DFT results

Q: What does PBEsol give for a neutral N interstitial in InAl5N3P3 in P3m1 (48-atom cell, from the pure elements)?
A: The defect formation energy is -1.65 eV.

Q: What does PET-OMat-S (machine-learned potential) give for a neutral Zr monovacancy in tetragonal ZrTaSi in P4/nmm (24-atom cell, from the pure elements)?
A: The defect formation energy is 4.44 eV.